First-principles data

Formula	Space group	Case	Method	Result
triclinic Sc₅TeSe₅	P-1, No. 2	Br-for-Se substitution (site 3 of 3), 1 of 15 replaced	HSE12s	average DOS within approximately ±0.4 eV of the Fermi level 0.380 states/eV per atom
monoclinic Ba₆IrO₂	C2/m, No. 12	-	DFT (r2SCAN)	unit cell dimension a 15.07 Å; b lattice parameter 4.428 Å; unit-cell edge length c 12.28 Å